First-principles data

Calculations on the cubic PdHg (001) surface in P2$_1$3, no. 198 (d$_{slab}$ = 10.4 Å) with SevenNet-l3i5 (machine-learned potential) yield an E$_{surf}$ of 0.56 J/m2.
Calculations on TiNbMoCo in Imm2 with TASK yield a DOS within ~0.2 eV of E$_F$ of 1.004 states/eV per atom and an average Fermi velocity of 3.170 10⁵ m/s.
With DFT (LDA), we obtain for the (100) surface of Ag2TlAsS4 in I222 (10.0 Å film) (remark: doubtful: this method may have relaxed the cell to another structure than the given one) an E$_{surf}$ of 0.28 J/m2.
With PBEsol+DMFT, we obtain for monoclinic InVO$_4$ in C2/m, no. 12 a maximum long-time d-shell magnetic moment in the paramagnetic phase of 0.053 μ_B and a maximum instantaneous local moment of a d shell of 1.479 μ_B.
With hybrid DFT (HSE06), we obtain for the orthorhombic InAl$_2$NP$_2$ (100) surface in Imm2, no. 44 (d$_{slab}$ = 5.6 Å) a computed E$_g$^dir of 1.798 eV.
With PET-OMat-S (machine-learned potential), we obtain for the hexagonal Yb$_5$Si$_3$ (10$\bar{1}$1) surface in P6$_3$/mcm, no. 193 (d$_{slab}$ = 11.9 Å) an E$_{surf}$ of 1.29 J/m2.
With hybrid DFT (HSE06), we obtain for substitutional Sb on the Ge site (Sb$_{\mathrm{Ge}}$) in monoclinic Ca$_2$GaGeAs in P2$_1$/m, no. 11 (1 of 6 replaced) a computed widest band gap in the vicinity of the Fermi level of 0.265 eV and a computed E$_{gap}$ (HOMO-LUMO) of 0.000 eV.
Calculations on a neutral Au-on-In antisite defect (Au$_{\mathrm{In}}$) in monoclinic Au$_4$In in C2/m, no. 12 (supercell size: 30 atoms) with hybrid DFT (HSE06) yield a DOS within ~0.4 eV of E$_F$ of 0.258 states/eV per atom.
Calculations on substitutional In on the Nb site (In$_{\mathrm{Nb}}$) (6-fold site) in tetragonal Nb$_3$B$_2$ in P4/mbm, no. 127 (1 of 18 replaced) with hybrid DFT (HSE06) yield a substitution energy E$_{sub}$ of 4.42 eV.
Calculations on the tetragonal YSc$_2$ZrSb$_2$ (100) surface in I4mm, no. 107 (d$_{slab}$ = 6.2 Å) with DFT (r2SCAN) yield a mean distance to the closest neighbouring atom of 2.973 Å, a film thickness measured between the outermost atomic centers of 4.774 Å and a minimum interatomic distance of 2.875 Å.
Calculations on the (110) surface of LiTlHgTe2 in C2/m (8.6 Å film) with hybrid DFT (HSE06) yield an ionization potential (IP) of 5.18 eV.
Calculations on the (100) surface of FeRh2Co in I-4m2 (7.3 Å film) with DFT (PBEsol) yield a workfunction of 4.84 eV.
Calculations on rock salt InAs in Fm$\bar{3}$m, no. 225 with PBEsol+D3(BJ) yield a DOS within ~0.4 eV of E$_F$ of 0.538 states/eV per atom.
Calculations on a neutral missing Rh atom (v$_{\mathrm{Rh}}$) in a sheet of RhPoBr (supercell size: 36 atoms) with DFT (PBEsol) yield a total spin magnetic moment of the cell of 1 μ_B and a maximum spin magnetic moment on a single atom of 0.291 μ_B.
With BEEF-vdW, we obtain for cubic Cs$_2$KMoF$_6$ in Fm$\bar{3}$m, no. 225 a maximum spin magnetic moment on a single atom of 2.558 μ_B.
Calculations on substitutional Ti on the Ag site (Ti$_{\mathrm{Ag}}$) in chalcopyrite AgGaTe$_2$ (1 of 8 replaced) with r²SCAN+rVV10 (remark: doubtful: the moment doesn't fit the electron count, so bands are partly filled on this k-mesh) yield a computed widest band gap in the vicinity of the Fermi level of 0.325 eV and a computed E$_{gap}$ (HOMO-LUMO) of 0.000 eV. In the lab, undoped AgGaTe2 (chalcopyrite, I-42d) shows a band gap of 1.32 eV (300 K).
With DFT (r2SCAN), we obtain for trigonal AlNbCN in P3m1, no. 156 an a-axis length of 3.470 Å and a unit cell dimension c of 13.99 Å.
Calculations on monoclinic Sn$_3$AsTe$_2$ in C2/m, no. 12 with DFT (PBEsol) (remark: doubtful: it relaxed to a cell whose proportions differ from the given one's by over 8%) yield a heat of formation of -0.19 eV per atom.
Calculations on the orthorhombic PbSn$_2$S$_2$Se (100) surface in Cmc2$_1$, no. 36 (d$_{slab}$ = 11.3 Å) with OFR2 (remark: doubtful: it includes the strain energy of another functional's geometry) yield an E$_{surf}$ of 0.13 J/m2.
Calculations on substitutional Sn on the S site (Sn$_{\mathrm{S}}$) in chalcopyrite AgAlS$_2$ in I$\bar{4}$2d, no. 122 (Sn doping level: 12.5%) with hybrid DFT (HSE06) yield a computed widest band gap in the vicinity of the Fermi level of 1.345 eV and a computed E$_{gap}$ (HOMO-LUMO) of 1.345 eV. Experimentally, undoped AgAlS2 (chalcopyrite, I-42d) has a band gap of 3.13 eV.
With DFT (PBEsol), we obtain for rhombohedral BaAuZnIn in R3m, no. 160 a DOS within ~0.4 eV of E$_F$ of 0.645 states/eV per atom.
With DFT (PBEsol), we obtain for a neutral Mg-on-Sc antisite defect (Mg$_{\mathrm{Sc}}$) in tetragonal Mg$_7$Sc in I4/mmm, no. 139 (supercell size: 72 atoms) a DOS within ~0.4 eV of E$_F$ of 0.548 states/eV per atom.
With DFT (r2SCAN), we obtain for monoclinic Sr$_4$GeTeI$_2$ in P2/m, no. 10 an a-axis length of 8.304 Å, a unit-cell parameter b of 4.743 Å and a unit cell dimension c of 8.371 Å.
With DFT (r2SCAN), we obtain for substitutional Cu on the Bi site (Cu$_{\mathrm{Bi}}$) (site 2 of 2) in rhombohedral BaBiO$_3$ in R$\bar{3}$, no. 148 (1 of 6 replaced) (remark: doubtful: the moment doesn't fit the electron count, so bands are partly filled on this k-mesh) a computed widest band gap in the vicinity of the Fermi level of 0.724 eV and a computed E$_{gap}$ (HOMO-LUMO) of 0.000 eV.
Calculations on monoclinic Mg$_2$ZnCdS$_4$ in Cm, no. 8 with DFT (PBEsol) yield an electron band mass of 0.21 m₀.
Calculations on a neutral missing As atom (v$_{\mathrm{As}}$) in rhombohedral AsP$_3$ in R3m, no. 160 (supercell size: 64 atoms) with r²SCAN+D3(BJ) yield a DOS within ~0.4 eV of E$_F$ of 0.178 states/eV per atom.
Calculations on a neutral missing Cu atom (v$_{\mathrm{Cu}}$) in orthorhombic MgPdCuO$_4$ in Imma, no. 74 (28-atom supercell, elemental reference states) with vdW-DF (remark: doubtful: it includes the strain energy of another functional's geometry) yield an E$_f$ of 1.71 eV.
Calculations on Mg4Pd3Au in R-3m with hybrid DFT (HSE06) yield a DOS within ~0.2 eV of E$_F$ of 0.284 states/eV per atom.
With HSE12s+SOC, we obtain for the L21 Ni$_2$CuSb (110) surface (d$_{slab}$ = 6.3 Å) a computed E$_{gap}$ of 0.00 eV.
With DFT (r2SCAN), we obtain for monoclinic Zr$_4$IrPtNi$_2$Ge$_8$ in Cm, no. 8 (remark: doubtful: it includes the strain energy of another functional's geometry) a mixing energy relative to Zr$_2$PtNiGe$_4$ and Zr$_2$IrNiGe$_4$ in the Pm structure of -3.351 meV per atom.
Calculations on cubic RbKHgTe in F$\bar{4}$3m, no. 216 with MS-B86bl yield a computed widest band gap in the vicinity of the Fermi level of 2.223 eV and a computed E$_{gap}$ (HOMO-LUMO) of 2.223 eV.
Calculations on rhombohedral Al$_2$B$_5$N$_7$ in R3m, no. 160 with DFT (LDA) yield a computed widest band gap in the vicinity of the Fermi level of 2.955 eV and a computed E$_{gap}$ (HOMO-LUMO) of 2.955 eV.